First-principles data

Sr4SnSe5 (space group I4), mobile electrons
functional: HSE06+SOC
thermoelectric power at 600 K and a carrier density of 1e+18 cm⁻³: -664 uV/K
thermoelectric power at 600 K and a carrier density of 1e+19 cm⁻³: -466 uV/K
thermoelectric power at 600 K and a carrier density of 1e+20 cm⁻³: -266 uV/K
thermoelectric power at 600 K and a carrier density of 1e+21 cm⁻³: -68 uV/K

Mg2C (space group Fm-3m), holes
functional: r2SCAN+SOC
remark: The undoped crystal's own electrons and holes change the coefficient by 10 μV/K or more up to 10¹⁸ per cm³ at 900 K, and the second set's often at heavier doping and lower temperature too. Those values hang on the gap, and on giving electrons and holes the same relaxation time. r2SCAN usually makes a gap too narrow. HSE06 gives these bands a gap of 1.39 eV
thermoelectric power at 600 K and a carrier density of 1e+18 cm⁻³: 769 uV/K
thermoelectric power at 600 K and a carrier density of 1e+19 cm⁻³: 571 uV/K
thermoelectric power at 600 K and a carrier density of 1e+20 cm⁻³: 373 uV/K
thermoelectric power at 600 K and a carrier density of 1e+21 cm⁻³: 182 uV/K